Compound; Symmetry; System; Method; Remark; Result
gamma-molybdenum monocarbide; P-6m2; -; PET-OMat-S (machine-learned potential); -; volume 10.4 Å³ per atom
Mo6Al7; R-3m; -; HSE06 hybrid DFT; -; volume 14.7 Å³ per atom
BaIrIn2; Cmcm; at 2 GPa; OFR2; -; density of states within about 0.2 eV of the Fermi level 0.471 states/eV per atom
strontium molybdate(VI); C2/c; constrained to the HgMoO4 lattice; vdW-DF; -; mean electron effective mass 1.62 electron masses
CuGe2As3; Cc; at 2 GPa; SOGGA; -; volume 21.0 Å³ per atom
double perovskite tricalcium tungstate; -; -; r2SCAN meta-GGA; doubtful; hole mass (harmonic mean over directions) 4.001 m_e
As4Te3S3; Cm; -1.2% biaxial strain in the (001) plane; HSE06+D3; -; "longest distance from Te to its first shell of neighbours 3.034 Å; strain normal to the (001) plane 0.735 %"
Fe3CoMnNi; P4mm; -1.6% biaxial strain in the (001) plane; PBEsol+SOC; -; net magnetic moment 1.79 μB per atom